DFT results

| Crystal | Case | Theory | Remark | Initial Bader charge of the Si recoil atom [e] | avg. Bader charge (bonded Si neighbors, pre-kick) [e] |
|---|---|---|---|---|---|
| Si(100)-(2×1), with one H on each dimer atom, then modified (H replaced by Cl: 5.1 per nm²) | recoil ejection of SiCl from the surface, kick along the outward normal to the group SiCl as a whole, which has 3 Si-Si bonds to the surface and whose Si lies 1.93 Å below the highest atom, 1.18 nm² cell at 0 K | r²SCAN | Bader's method divides the host's own bonds unreliably | 0.66 | 0.27 |